Simulation summary

crystal, space group, functional, result
BaZn2GaAl, I4mm, DFT-r2SCAN, bulk modulus 53 GPa
C1 In1 La1 Y2, #123, DFT-r2SCAN, wavelength (dip in reflectance) 400 nm; reflectance (dip in reflectance) 41 %
Al3 Cr1 O6, #146, r2SCAN+U, distance to the next valence band of its spin 0.02 eV
Mo1 Ru5 Si4, #123, DFT-r2SCAN, bulk modulus 286 GPa
Cl9 Cu2 Mg1 Rb3, #164, DFT-r2SCAN, formation energy -1.63 eV/atom
CH₂HgN₅, #14, r2SCAN+rVV10, bulk over shear modulus 3.12; longitudinal sound speed 3.08 km/s; transverse sound speed 1.46 km/s; mean sound speed 1.64 km/s; Debye temperature 215 K; minimum lattice thermal conductivity 0.64 W/(m K)
Bi1 S1 Sc2, #166, DFT-r2SCAN, unscreened plasma energy of free electrons 3.62 eV; least unscreened plasma energy over polarisations 2.28 eV; lowest plasmon 17.17 eV; sunlight absorbed by an opaque piece 53 %; daylight through a 10 nm film 29 %; width of hyperbolic range 0.06 eV
RbBa2RuO5, Immm, DFT-r2SCAN, formation energy -2.10 eV/atom